monoclinic InSn16(BF4)7F28(010) surface (Cm) by r²SCAN+rVV10 (remark: perhaps lowered by a distortion) → γ_surf 0.41 J/m^2
orthorhombic La4CoO8(110) surface (Cmmm) by r2SCAN meta-GGA → γ_surf 0.83 J/m^2
cubic Ag26MgF27(100) surface (Fm-3m) by r2SCAN meta-GGA → γ_surf 0.36 J/m^2
α-tetraarsenic tetrasulfide(011) surface by r²SCAN+rVV10 → γ_surf 0.19 J/m^2
triclinic Bi15ScO24(10-1) surface (P1) by r2SCAN meta-GGA → γ_surf 0.21 J/m^2
trigonal Zn3SeS2(01-14) surface (P3m1) by r²SCAN+rVV10 → γ_surf 0.63 J/m^2
rhombohedral Cu4SnP10(10-11) surface (R3m) by r2SCAN meta-GGA (remark: may be polar) → γ_surf 0.79 J/m^2
trigonal Sc4Se3S(01-11) surface (P-3m1) by r2SCAN meta-GGA → γ_surf 0.93 J/m^2
TiP (P63/mmc), (10-11) surface by r²SCAN+rVV10 → γ_surf 1.86 J/m^2
monoclinic phosphorus tetroxide (P4O8) (C2/c), (201)-oriented surface by r²SCAN+rVV10 → γ_surf 0.26 J/m^2
orthorhombic SrIr(010) surface (Cmcm) by r2SCAN meta-GGA → γ_surf 0.52 J/m^2
monoclinic La5Te7(001) surface (C2/m) by r²SCAN+rVV10 → γ_surf 0.53 J/m^2